[r²SCAN] Y₂HfN₃ (space group Immm), (103) face: surface energy = 1.31 J/m2
[r²SCAN] Ca2AlTiSi2O9F (space group P1), (10-1) surface (remark: may be polar): surface energy = 1.23 J/m2
[r²SCAN] MgPtBe4 (space group F-43m), (111) surface: surface energy = 2.06 J/m2
[r2SCAN+rVV10] Cd₅Te₄Se (space group Imm2), (110) face: surface energy = 0.51 J/m2
[r2SCAN+rVV10] Cu₁₅Mg₈Ge₈MoTe₃₂ (space group I-4), (001) face: surface energy = 0.60 J/m2
[r²SCAN] Ba₃Mn₂O₈ (space group R-3m), (01-15) face: surface energy = 0.61 J/m2
[r²SCAN] AgAsSe₂ (space group R-3m), (11-23) face (remark: perhaps lowered by a distortion): surface energy = 0.28 J/m2
[r2SCAN+rVV10] Ag3Sb4Te8 (space group R-3m), (02-21) surface: surface energy = 0.44 J/m2